Calculated properties

We ran r2SCAN+rVV10 on Si at the Ir(111)/bilayer graphene coincidence interface (most stable site, one solute atom per 0.83 nm², matched at 13:16 surface cells, rotated by 13.9°, graphene strained by -0.5% and -0.5%) (remark: an idealized interface, with no sites tried inside the graphene) and found that its r$_{min}$(Si–Ir) measured from the solute is 2.59 angstrom, its Bader charge of the Si solute is 0.74 e, its local magnetic moment of the Si solute from Hirshfeld analysis is 0.00 Bohr magnetons and its Voronoi cell volume of the Si solute is 17.3 Å³.
When the reaction GeH4(g) → GeH3* + H* (dissociative adsorption; GeH3 goes to the Ge atom and H to the Si atom) at the two atoms of one dimer (bare Si and bare Ge) on otherwise hydrogen-terminated Si(001) 2x1 surface (2.36 nm² cell) is calculated with transition-state theory on HSE06-D3(BJ)//r2SCAN+rVV10 (remark: r2SCAN+rVV10 missed its lab check on barriers), the log10 of the surface reaction rate constant in s⁻¹, starting from the adsorbed state, at 800 °C is 10.5 and the log10 of the surface reaction rate constant in s⁻¹, starting from the adsorbed state, at 1000 °C is 10.8.
When a defect pair of Si-site P and a native C interstitial in 4H-SiC (4H polytype, charge +1, spin 1, on the hexagonal site of Si, about Cs symmetry) is calculated with PBEsol on HSE06 geometries (remark: such values missed their lab check; not corrected for spin contamination; values under 150 MHz may be the supercell's), the spin-spin dipolar zero-field splitting parameter D is 1916 MHz and the magnitude of the zero-field splitting parameter E (spin-spin contribution only) is 114 MHz.
When an In atom (neighbours O at 2.09, 2.09, 2.12, 2.21 and 2.30 Å; nearest metal Ga at 3.11 Å; 4.92 Å from the defect) at an O vacancy (charge +1; the missing O was bonded to 3 Ga and 1 Zn; nearest metals Ga at 1.7 Å, Ga at 2.0 Å, Ga at 2.4 Å, Zn at 2.6 Å and Ga at 3.6 Å) in a-InGaZnO (In:Ga:Zn = 1:4:1) is calculated with LAK on r2SCAN geometries (remark: not checked against measurements; a learned potential made the glass; the isotropic part lacks core polarization; this form is never the stable one in HSE06), the isotropic hyperfine interaction with the indium-115 nucleus is 121 MHz, the ¹¹⁵In hyperfine coupling tensor principal component (smallest in magnitude) is 118 MHz, the principal value of A(¹¹⁵In) with the second-largest magnitude is 119 MHz and the largest-magnitude principal value of the ¹¹⁵In hyperfine tensor is 126 MHz.
We ran RPBE ΔSCF on r2SCAN+rVV10 geometries on an O atom (in CO; bonded to C; one of 2 alike) of reacted W(CO)6 (split into C4O4W (on Ir and O) and 2 × CO (on Ir)) on Ir(111), with a quarter layer of O in fcc hollows (2×2) (coverage 0.98 per nm²) (remark: its lab check passed, but had no case like this; other products may be lower) and found that its BE(O 1s) relative to the Fermi edge with single-line experimental calibration is 531.98 eV.
When the aqueous cleavage of the Si-O bond of Si(C2H5)(OH)2-OSiH3 (a cluster model of a low-k film or a silane's monolayer) by water (helped by H3PO4) (3 further explicit waters, etchant at 1 mol/L, associative path) is calculated with PBE0-D3(BJ)/SMD//B3LYP-D4 (remark: this method missed its lab check), the relative Gibbs energy of the pre-reactive complex (25 °C, separated reactants as zero) is 12.3 kJ/mol, the G$_{rel}$ of the 1st TS (forming Si–O bond, 25 °C, zero at separated reactants) is 77.4 kJ/mol, the free energy of the adduct intermediate relative to the isolated reactants at 25 °C is 73.0 kJ/mol, the ΔG(TS2, Si–O cleavage + 2 H transfers) vs. separated reactants at 25 °C is 95.1 kJ/mol and the relative free energy of the product complex (PC) at 25 °C, with the sum of the isolated reactants set to zero is 34.5 kJ/mol.
When a metal with a share of the trapped electrons at an O vacancy (charge 0) in amorphous oxide of In and Ga in the atomic ratio 1:1 is calculated with r2SCAN ΔSCF (remark: not checked against measurements; a learned potential made the glass; some sites may ionize in a larger cell; some sites aren't minima in HSE06; some sites include a lasting rearrangement of the glass), the In 3d XPS binding-energy shift from the element's average in the defect-free film (mean over 17 In-occupied sites) is -0.33 eV, the lowest In 3d binding energy shift among 17 In sites with respect to the In average in the defect-free film is -0.82 eV, the In 3d chemical shift with respect to the average In 3d binding energy in the defect-free film, highest of 17 sites where that atom is indium is 0.19 eV, the In 3d XPS BE shift variability between sites where the probed atom is In (1 SD, n = 17) is 0.26 eV, the average In 3d binding energy shift of the 12 In atoms coordinated by 4 O, with respect to the In average in the defect-free film is -0.31 eV and the average In 3d binding energy shift of the 3 In atoms coordinated by 5 O, with respect to the In average in the defect-free film is -0.46 eV.
We ran PBE0-D3(BJ)//ωB97X-D3(BJ) on the gas-phase dissociative electron attachment e⁻ + PH2(NHMe) → PH(NHMe)⁻ + H (remark: not checked against measurements) and found that its reaction threshold energy from thermochemistry at 0 K is 2.50 eV.
We ran r2SCAN+rVV10 on the SOCl$_2$/Si(100) adsorption system, bare p(2×2) substrate with buckled dimers (coverage 0.85 per nm², intact) (remark: at best metastable, as a reacted form is lower in r2SCAN+rVV10; a bond of the surface opens; some Bader basins are ill defined) and found that its net Bader charge of the adsorbate is -1.74 e.
We ran r²SCAN on wurtzite GaN with Zn on 12.5% of the cation sites and compensating vacancies on 4.17% of the N sites (stress-free, one quasi-random Ga42Zn6N46 cell) (remark: not checked against measurements) and found that its static relative permittivity ε$_r$ normal to c at constant strain is 9.74 and its static dielectric constant along c at fixed strain is 10.75.
We ran r2SCAN+rVV10 on SiHMe3 adsorbed on a free sheet of graphene (coverage 0.77 per nm², intact) and found that its shortest adsorbate-surface H(ads)···C(surf) contact (non-bonded) is 2.75 angstrom.
When the reaction HfCl$_3$(NH$_2$)(g) + e⁻ → HfCl$_2$(NH$_2$)⁺(g) + Cl⁻(g) + e⁻ is calculated with ωB97M-V//ωB97X-D3(BJ) (remark: not checked against measurements), the reaction threshold energy from thermochemistry at 0 K is 8.79 eV.
When a freestanding HfO$_2$ membrane with (112) faces and 16 cation layers, derived from the tetragonal P42/nmc polymorph (indexed on a 3.6 × 3.6 × 5.2 Å cell, bare, held to its symmetry) is calculated with r2SCAN+rVV10 (remark: not checked against measurements; keeps its phase only while its symmetry is held), the surface excess stress parallel to the cell edge of length 5.04 Å (positive values indicate tension) is -3.50 N/m, the tension-positive surface stress at right angles to the cell's 5.04 Å side is 4.10 N/m and the absolute in-plane shear surface stress parallel to the 5.04 Å cell edge is 0.02 N/m.
We ran CCSD(T)//ωB97X-D3(BJ) on the reaction ScCl$_3$(AsH$_3$)(g) + e⁻ → ScCl$_2$(AsH$_3$)⁺(g) + Cl⁻(g) + e⁻ (remark: not checked against measurements) and found that its reaction threshold energy from thermochemistry at 0 K is 8.11 eV.
We ran scalar-relativistic Hartree-Fock on the isolated neutral Tc–Ag diatomic system (lowest electronic state found, relative to the separate atoms) (remark: not checked against measurements) and found that its energy relative to the separated atoms at R = 0.35 Å is 8115.7 eV, its energy relative to the separated atoms at R = 0.4 Å is 5566.8 eV, its energy relative to the separated atoms at R = 0.45 Å is 3959.0 eV, its energy relative to the separated atoms at R = 0.5 Å is 2914.0 eV, its energy relative to the separated atoms at R = 0.6 Å is 1672.2 eV and its energy relative to the separated atoms at R = 0.7 Å is 978.1 eV.
When slip by 1/2[1-10] on (111) in Ge (space group No. 227) (in the shuffle set, under 3% compressive strain along the plane's normal, counting the work against that constant stress) is calculated with HSE06 on r2SCAN geometries (remark: not checked against measurements), the unstable stacking energy, atoms relaxed laterally as well as along the fault normal is 1549 mJ/m².